[SevenNet-0 (machine-learned potential)] TiSiO₄ in P6₃mc, #186: mean atomic volume = 20.9 Å³/atom
[mBJ] Sr₂PbTi₃O₉ in P4/mmm, #123: calculated minimum vertical band gap = 2.857 eV